Computed values

ordered GaP₀.₃₇₅As₀.₆₂₅ in P2 by DFT-PBEsol => computed widest gap near the Fermi level 0.910 eV, computed gap between filled and empty levels 0.910 eV